Simulation summary

When a substitutional iridium impurity at the nickel site (Ir_Ni) in beta-AlNi is calculated with PBEsol (remark: not checked against measurements), the hydrostatic strain-induced shift in formation energy at ΔV/V = -1.5% is 73 meV, the hydrostatic strain-induced shift in formation energy at ΔV/V = +1.5% is -67 meV, the ΔEf at -2% biaxial strain in the (001) plane is 86 meV, the ΔEf at +2% biaxial strain in the (001) plane is -49 meV, the strain-induced shift in formation energy, uniaxial stress along [100], ε = -1% is 12 meV and the strain-induced shift in formation energy, uniaxial stress along [100], ε = +1% is -8 meV. When the gas-phase silylation reaction Al(CH3)2Cl + SiH4 → Al(SiH3)(CH3)2 + HCl is calculated with ωB97X-D3(BJ), the S(products) − S(reactants) at 298 K and 1 bar is 18.1 J/(mol K) and the zero-point vibrational energy contribution to the heat of reaction is -5.4 kJ mol⁻¹. When the decomposition of chemisorbed or physisorbed Al(C2H5)Cl2 to surface-bound Al(C2H5)Cl and Cl on Al/Rh-terminated RhAl(110) is calculated with rev-vdW-DF2 (remark: this method missed its lab check), the intrinsic activation energy of the surface step, from the adsorbed reactant is 0.10 eV and the apparent activation barrier, referenced to the gas-phase reactant is -1.84 eV. We ran r2SCAN on an O atom (neighbours In at 2.06 Å (which has 5 O), In at 2.13 Å (6 O), In at 2.15 Å (5 O); 2.97 Å from the defect) at an O vacancy (charge +2; the missing O was bonded to 1 In and 2 Ga; nearest metals In at 2.1 Å, Ga at 2.6 Å, Ga at 2.7 Å, Zn at 3.2 Å and In at 3.3 Å) in amorphous In-Ga-Zn oxide (In:Ga:Zn = 2:1:1) (remark: such values missed their lab check; a learned potential made the glass; the sign means little, as η is near 1) and found that its ¹⁷O NMR quadrupolar coupling parameter C_Q is 5.33 MHz and its asymmetry parameter η of the electric field gradient tensor is 0.96. We ran r²SCAN+rVV10 on a free-standing (101) slab of tetragonal (P42/nmc) HfO2 with 5 cation layers (Miller indices referred to a 3.6 × 3.6 × 5.2 Å cell, 2 H2O adsorbed per 45 Å² surface cell on each side) (remark: not checked against measurements; it may have no barrier to the lower form; only metastable) and found that its bulk-referenced out-of-plane strain between cation planes 1 and 2 (labeled from the surface, two-face average) is 0.5 % and its bulk-referenced out-of-plane strain between cation planes 2 and 3 (labeled from the surface, two-face average) is 0.1 %. When the reaction ZnCl2(NH3)2* + 2 H* (on O) → Zn vacancy holding 2 H + ZnCl2(NH3)2(g) at a top Zn atom (originally bonded to 3 O) on bare wz-ZnO(10-10) (surface unit cell of 1.34 nm²) is calculated with ωB97M-V//r²SCAN+rVV10 (remark: not checked against measurements; a state may be metastable), the E_des of the etch product is 3.68 eV. When the initial uptake of tricarbonyl(trimethylenemethane)ruthenium after the inhibitor trimethylamine (100 Pa; a layer with a one-molecule gap in each cell wherever it stays) on bare Ru(0001) against SiOCH (modelled by methylated amorphous SiO2 with 2.8 Si-CH3 and 1.4 OH per nm²) (precursor pressure of 10 Pa) is calculated with transition-state theory on r²SCAN+rVV10 (no better than guessing on published processes) (remark: this method missed its lab check on sticking probabilities; first steps on ideal surfaces, not a film's selectivity; one patch of a glass that a learned potential made; the limits are for a further step that takes 1 s or no time; the slab may have a lower form; this approach missed its lab check on selectivity; uptake on Ru(0001) is rough; uptake on SiOCH may be too low), the log10 uptake-rate ratio, Ru(0001) over SiOCH, at 250 °C (lower bound) is 8.7, the log10 uptake-rate ratio, Ru(0001) over SiOCH, at 350 °C (lower bound) is 7.3, the maximum log10 ratio of uptake rates, Ru(0001) over SiOCH, at 250 °C (upper bound) is 10.1 and the maximum log10 ratio of uptake rates, Ru(0001) over SiOCH, at 350 °C (upper bound) is 10.6. We ran B3LYP-D4/C-PCM on the first intermediate in the aqueous cleavage of the Si-H bond of Si(OH)3-H by F⁻ (3 further explicit waters, etchant at 1 mol/L, associative path; at this point: adduct) and found that its Si(central)–H(leaving) bond length is 1.487 angstrom, its new Si–F bond length is 1.776 angstrom and its entering group–reaction centre–leaving group bond angle is 88 deg. We ran a collision-limit estimate on ωB97M(2)//PBE0-D3(BJ) with Lindemann falloff on the gas-phase reaction Ir(EtCp)(chd) → Ir(EtCp) + chd (chd: 1,3-cyclohexadiene) (remark: not checked against measurements; the products need a change of spin) and found that its lg(k_upper / s⁻¹) at 300 °C, 100 Pa of N2 is -23.6. When Ba- and Nb-codoped o-ZrO2 (Pca2₁), Ba at 3.12% and Nb at 6.25% of the cation sublattice (σ = 0, Zr29Nb2BaO64 SQS (one configuration), monodomain, direction 1 = longest axis, direction 3 = +P defined from the fluorite structure) is calculated with LDA (remark: not checked against measurements), the elastic constant C44 is 82 GPa, the elastic constant C55 is 88 GPa and the elastic constant C66 is 121 GPa. We ran B2GP-PLYP-D3(BJ)//ωB97X-D3(BJ) on TiClBr3 → TiBr3 + Cl (gas phase) (remark: not checked against measurements) and found that its bond dissociation energy D_0 is 4.13 eV. When the gas-phase reaction GaMe2(NCO) → GaMe2 + NCO is calculated with a collision-limit estimate on PBE0-D3(BJ) (remark: not checked against measurements), the log10 of an upper bound on the high-pressure rate constant in s⁻¹ at 200 °C is -31.3, the log10 of an upper bound on the high-pressure rate constant in s⁻¹ at 300 °C is -22.6 and the log10 of an upper bound on the high-pressure rate constant in s⁻¹ at 400 °C is -16.5. We ran ωB97X-D3(BJ) on the prereaction complex for the ligand exchange NbF5(g) + Al(CH3)2Cl(g) → NbClF4(g) + Al(CH3)2F(g) (singlet state) and found that its Al–F separation for the bond created by the reaction is 1.78 angstrom and its Mayer bond order (MBO) of the Al–F bond created during the reaction is 0.63. When the dissociation of SiIN(C(CH3)(NCH(CH3)2))(CH(CH3)2)* into SiN(C(CH3)(NCH(CH3)2))(CH(CH3)2)* and I* on Co/Si-terminated CoSi(100) is calculated with optB88-vdW//rev-vdW-DF2 (remark: the same calculation in rev-vdW-DF2 missed its lab check; the top lies below the separated reactants or products), the intrinsic activation energy of the surface step, from the adsorbed reactant is 0.11 eV. We ran HSE06 on r²SCAN+rVV10 geometries on polar orthorhombic ZrO2 (space group Pca2_1) with 12.5% of the cations replaced by Ta and 6.25% of the anions replaced by N (unstressed, one Zr28Ta4O60N4 SQS, uniform polarization inversion, SA-type oxygen displacement across the cation planes, Pbcm structure on the path) (remark: not checked against measurements) and found that its energy barrier to polarisation reversal, ΔEb is 147.4 meV per formula unit. We ran rev-vdW-DF2 on the band of the rock of CH3 bonded to N (the 2nd highest in wavenumber of 3 such; 6 modes per cell) at the reacting site after the step Hf(NEtMe)4 → Hf(NEtMe)3* + NEtMe* on adsorbate-free β-Si3N4(0001) surface (1.5 nm² supercell) (remark: such values missed their lab check in r2SCAN+rVV10; the product may have lower forms) and found that its mean harmonic wavenumber weighted by IR intensity is 1122 cm^-1. We ran r²SCAN+rVV10 on tetragonal (P42/nmc) Hf0.5Zr0.5O2 with Gd on 6.25% of the cation sites and compensating vacancies on 1.56% of the O sites (clamped to the polar phase's (001) plane at +2% biaxial strain, in its own lowest orientation, one quasi-random Hf15Zr15Gd2O63 cell) (remark: the tetragonal cell is distorted, and is tetragonal only on average) and found that its volumetric mass density is 7.887 g/cm3 and its effective phonon frequency of the polar modes is 340 cm^-1. We ran PBEsol + Boltzmann transport with a constant relaxation time on PbHgNa2 (Cmcm) (r2SCAN-relaxed structure, c < b < a) (remark: the same calculation in r2SCAN missed its lab check on Hall coefficients for a constant mean free path; a component's sign depends on the scattering that is assumed; so anisotropic that a polycrystal's value can lie far from the mean) and found that its ordinary Hall coefficient for B ∥ a and ωcτ ≪ 1 at 295 K (RH < 0 for electrons) is -8.05 ×10⁻¹⁰ m³/C, its ordinary RH at 295 K (H ∥ b, low-field limit, negative if electron-like) is 23.9 ×10⁻¹⁰ m³/C, its ordinary Hall coefficient R0 in the low-field limit (T = 295 K, H ∥ c, negative for electrons) is 14.2 ×10⁻¹⁰ m³/C and its orientationally averaged weak-field ordinary Hall coefficient at 295 K is 10.0 ×10⁻¹⁰ m³/C. When HfO2:Ba (Pca2₁, 3.12% cation-site substitution, 1.56% of O sites vacant for charge balance) (biaxially strained (-3%) (001) film, one Hf31BaO63 special quasi-random supercell, monodomain state, direction 1 the long axis and direction 3 the polar axis, with P measured from fluorite) is calculated with r²SCAN+rVV10, the frozen-ion elastic constant C33 is 460 GPa. When the process MnI(g) + e⁻ → Mn⁺(g) + I(g) + 2e⁻ is calculated with ωB97M-V//ωB97X-D3(BJ) (remark: not checked against measurements; includes a large, rough spin-orbit shift), the thermodynamic threshold (T = 0 K) is 9.53 eV. When the reaction ZrOCl2(g) + e⁻ → ZrCl2⁺(g) + O(g) + 2e⁻ is calculated with r²SCAN-D4//ωB97X-D3(BJ) (remark: not checked against measurements), the thermodynamic threshold (T = 0 K) is 14.76 eV. When an O atom (bonded to 1 In, 1 Ga and 1 Zn at 1.81 to 2.05 Å) in a-InGaZnO (In:Ga:Zn = 2:2:1) (melt-quench model no. 3, without defects) is calculated with LAK on r²SCAN geometries (remark: such values missed their lab check; a learned potential made the glass), the ¹⁷O NMR quadrupolar coupling parameter C_Q is 5.65 MHz. When an O vacancy with added H near the interface of amorphous Al2O3 on amorphous InGaZnO4 (1.5 Å into the amorphous InGaZnO4 from interface 1) is calculated with HSE06 (remark: one site in one model; the passivant doesn't stay bonded at the defect), the M_tot (spin) for charge state +3 is 0.00 μB, the closest-neighbor bond length of the H atom, to O, charge state +3 is 0.987 angstrom and the IAO atomic charge of H for the defect in charge state +3 is 0.37 e. We ran HSE06 on Ru on C's site in C (Fd-3m) (net spin 0 μB at charge 0 and 1 μB at charge -1) and found that its mass-weighted atomic displacement between the relaxed 0 and -1 charge states is 1.59 amu^½ Å and its largest single-atom relaxation between charge states 0 and -1 is 0.15 angstrom. When CH3C(O)NCH2(ads) → CH3C(O)NCH(ads) + H(ads) on the Ru(0001) surface is calculated with optB88-vdW//rev-vdW-DF2 (remark: not checked against measurements), the reaction energy for separately adsorbed reactants and products is 0.07 eV. When aqueous complex formation ([Zn(H2O)6]^2+ + CHO2^- = [Zn(CHO2)(H2O)5]^+ + H2O) (ligand, in any protonation state: formate) is calculated with LC-ωPBE-D3(BJ)/SMD//B3LYP-D4 with no outer waters (remark: the same calculation in ωB97M-V/SMD missed its lab check; the method's mean absolute error on like measurements is 8.8 log units), the base-10 logarithm of the binding constant K at 25 °C is 5.7. When an O atom (bonded to 3 In at 2.09 to 2.24 Å) in In2O3 with an amorphous structure (melt-quench model no. 3, without defects) is calculated with r2SCAN (remark: such values missed their lab check; a learned potential made the glass; the sign means little, as η is near 1), the ¹⁷O NMR quadrupolar coupling parameter C_Q is -4.52 MHz and the asymmetry parameter η of the electric field gradient tensor is 0.93. We ran CCSD(T)//PBE0-D3(BJ) on the gas-phase reaction BF → B + F (remark: not checked against measurements) and found that its bond dissociation enthalpy (BDE) at 298 K is 746.6 kJ mol⁻¹. We ran CCSD(T)//ωB97X-D3(BJ) on the reaction N2O(g) + e⁻ → N2⁺(g) + O(g) + 2e⁻ (parent molecule: nitrous oxide) and found that its thermodynamic threshold (T = 0 K) is 17.12 eV. We ran LAK on r²SCAN geometries on an O atom (bonded to 2 In and 2 Zn at 1.99 to 2.16 Å) in low-density amorphous InGaZnO4 (5.24 g/cm³) (melt-quench model no. 2, without defects) (remark: such values missed their lab check; a learned potential made the glass) and found that its ¹⁷O NMR quadrupolar coupling parameter C_Q is -2.43 MHz. We ran rev-vdW-DF2 on CH4 adsorbed on Co(0001) (remark: this method missed its lab check) and found that its adsorption energy E_ads (negative = bound) is -0.13 eV. When the vapor-phase conversion of Pt(acac)2 and AlH3 into PtH(acac) and AlH2(acac) via exchange of ligands (acac: acetylacetonate) is calculated with PBE0-D3(BJ)//ωB97X-D3(BJ) (remark: not checked against measurements; a far lower saddle may exist), the ΔH‡(298 K) relative to separated reactants on the singlet surface is -23.7 kJ mol⁻¹.